Compound  Case  Method  Remark  Shift of the onset of the O K-edge absorption (relative to the same atom without the defect) [eV]  Shift of the centroid of the O K-edge absorption (relative to the same atom without the defect) [eV]
amorphous In-Ga-Zn-O (In:Ga:Zn = 1:4:1)  O atom (of a hydroxyl; neighbours Zn at 2.01 Å (which has 4 O), Ga at 2.01 Å (5 O); H at 0.966 Å; 0.97 Å from the defect) at interstitial H (charge +1; as a hydroxyl; nearest metals Ga at 2.4 Å, Ga at 2.4 Å, Zn at 2.4 Å, Ga at 2.8 Å and Zn at 3.1 Å)  LAK with a full core hole on r2SCAN geometries  such values missed their lab check; a learned potential made the glass  2.13  0.97
a-In-Zn-O (cation ratio In:Zn = 1:5)  O atom (neighbours Zn at 1.95 Å (which has 4 O), Zn at 2.04 Å (5 O), Zn at 2.05 Å (4 O), Zn at 2.11 Å (4 O); 1.92 Å from the defect) at an O vacancy (charge +2; the missing O was bonded to 4 Zn; nearest metals Zn at 1.9 Å, Zn at 2.0 Å, Zn at 2.1 Å, Zn at 2.5 Å and Zn at 2.9 Å)  LAK with a full core hole on r2SCAN geometries  such values missed their lab check; a learned potential made the glass  0.17  -0.26
amorphous In-Ga-Zn oxide (In:Ga:Zn = 4:1:1)  O atom (of a hydroxyl; neighbours In at 2.20 Å (which has 6 O), In at 2.21 Å (6 O), In at 2.38 Å (5 O); H at 0.967 Å; 0.97 Å from the defect) at interstitial H (charge +1; as a hydroxyl; nearest metals In at 2.6 Å, In at 2.7 Å, In at 2.7 Å, In at 3.0 Å and In at 3.1 Å)  r2SCAN with half a core hole  such values missed their lab check; a learned potential made the glass  2.31  1.47
a-In-Zn-O (cation ratio In:Zn = 1:2)  O atom (neighbours Zn at 1.88 Å (which has 3 O), In at 2.16 Å (5 O), In at 2.23 Å (6 O), In at 2.51 Å (6 O); 2.62 Å from the defect) at an O vacancy (charge +2; the missing O was bonded to 2 In and 2 Zn; nearest metals In at 2.2 Å, Zn at 2.3 Å, Zn at 2.4 Å, In at 2.6 Å and Zn at 3.4 Å)  r2SCAN with a full core hole  such values missed their lab check; a learned potential made the glass; includes a lasting rearrangement of the glass  -0.35  -0.18
amorphous In-Zn oxide (In:Zn = 1:3)  O atom (neighbours Zn at 1.94 Å (which has 4 O), Zn at 1.96 Å (4 O), Zn at 2.01 Å (4 O), Zn at 2.01 Å (3 O); 2.4 Å from the defect) at an O vacancy (charge 0; the missing O was bonded to 2 In and 1 Zn; nearest metals Zn at 1.2 Å, In at 1.9 Å, In at 2.1 Å, Zn at 3.2 Å and Zn at 3.4 Å)  r2SCAN with half a core hole  such values missed their lab check; a learned potential made the glass  0.24  -0.18
a-Ga-Zn-O (cation ratio Ga:Zn = 5:1)  O atom (neighbours Ga at 1.81 Å (which has 4 O), Ga at 1.89 Å (5 O), Ga at 2.03 Å (5 O); 2.26 Å from the defect) at an O vacancy (charge +2; the missing O was bonded to 3 Ga; nearest metals Ga at 2.2 Å, Ga at 2.5 Å, Ga at 2.6 Å, Ga at 3.1 Å and Zn at 3.1 Å)  r2SCAN with half a core hole  such values missed their lab check; a learned potential made the glass  -0.24  0.18
a-InGaZnO₄ obtained at a quenching rate of 3 K ps⁻¹  O atom (neighbours Ga at 1.91 Å (which has 5 O), In at 2.07 Å (5 O), In at 2.12 Å (5 O); 2.42 Å from the defect) at an O vacancy (charge +2; the missing O was bonded to 3 In and 1 Zn; nearest metals In at 2.2 Å, In at 2.3 Å, In at 2.6 Å, Zn at 2.7 Å and Ga at 3.1 Å)  r2SCAN with a full core hole  such values missed their lab check; a learned potential made the glass  -0.21  -0.22
amorphous In-Ga-Zn-O (In:Ga:Zn = 3:2:1)  O atom (neighbours Ga at 1.89 Å (which has 4 O), In at 2.22 Å (6 O), Zn at 2.25 Å (5 O), In at 2.46 Å (6 O), In at 2.54 Å (4 O); 3.01 Å from the defect) at an O vacancy (charge 0; the missing O was bonded to 1 In, 1 Ga and 1 Zn; nearest metals In at 1.8 Å, Ga at 2.5 Å, Zn at 2.6 Å, Zn at 2.7 Å and In at 3.3 Å)  r2SCAN with half a core hole  such values missed their lab check; a learned potential made the glass; it may ionize in a larger cell  -0.63  -0.13